Simulation summary

C6H6(ad) → cyclo-CCHCHCHCHCH(ad) + H(ad) on copper (111) / harmonic transition-state theory on optB88-vdW//rev-vdW-DF2 (remark: the same calculation in rev-vdW-DF2 missed its lab check on barriers) / lg(k_fwd/s⁻¹) at 200 °C: -3.6 / lg(k_fwd/s⁻¹) at 300 °C: -0.8 / lg(k_fwd/s⁻¹) at 400 °C: 1.2 / common logarithm of the rate constant of the back reaction in s⁻¹ per site, at 300 °C and unit coverages: 7.9 / log10 of the reactive uptake coefficient per gas-surface collision at T = 300 °C: -10.2
reaction Co(iPr-amd)2* → Co(CH3CH(CH3)NC(CH2)NCH(CH3)CH3)(iPr-amd)* + H* on Si-terminated CoSi2(111) precovered with 5.4 Cl per nm², 1.49 nm² cell, iPr-amd: N,N'-diisopropylacetamidinate / harmonic transition-state theory on optB88-vdW//rev-vdW-DF2 (remark: the same calculation in rev-vdW-DF2 missed its lab check on clean surfaces' barriers; includes a transfer of charge that depends on the cell, and is probably overstated; may be too fast, as any rise to the separated fragments isn't counted) / lg(k_fwd/s⁻¹) at 200 °C: -3.0 / lg(k_fwd/s⁻¹) at 300 °C: -0.4 / lg(k_fwd/s⁻¹) at 400 °C: 1.4
reaction Al(CH3CH(CH2)CH3)2(EtCp)* → Al(CH3CH(CH2)CH3)(EtCp)* + CH3CH(CH2)CH3* on Al/Ir-terminated IrAl(110) / harmonic transition-state theory on optB88-vdW//rev-vdW-DF2 (remark: the same calculation in rev-vdW-DF2 missed its lab check on barriers; only an estimate, as no saddle converged) / lg(k_fwd/s⁻¹) at 200 °C: 7.5 / lg(k_fwd/s⁻¹) at 300 °C: 8.6 / lg(k_fwd/s⁻¹) at 400 °C: 9.3 / common logarithm of the rate constant of the back reaction in s⁻¹ per site, at 300 °C and unit coverages: 4.2 / log10 of the reactive uptake coefficient per gas-surface collision at T = 300 °C: 0.0
HCO* dissociation to CH* + O* on the TiN(100) surface exposing both N and Ti / harmonic transition-state theory on r2SCAN+rVV10//rev-vdW-DF2 (remark: the same calculation in rev-vdW-DF2 missed its lab check on barriers) / lg(k_fwd/s⁻¹) at 200 °C: 5.4 / lg(k_fwd/s⁻¹) at 300 °C: 6.6 / lg(k_fwd/s⁻¹) at 400 °C: 7.6 / common logarithm of the rate constant of the back reaction in s⁻¹ per site, at 300 °C and unit coverages: 3.5